Computed values

cubic LaDyAl₄ (F-43m) by anisotropic Eliashberg theory in PBEsol → superconducting temperature by anisotropic Eliashberg theory 9.2 K